## Ti-Ta-Nb-Ru compound TiTaNbRu₃ (Pmm2, No. 25), 8 GPa
r2SCAN meta-GGA results
DOS near E_F (about ±0.4 eV): 0.733 states/eV per atom

## HfTaNbZrO₈ (Cmm2, No. 35), +3% strain along [100], no Poisson relaxation
DFT (PBE) results
remark: doubtful
DOS near E_F (about ±0.4 eV): 0.513 states/eV per atom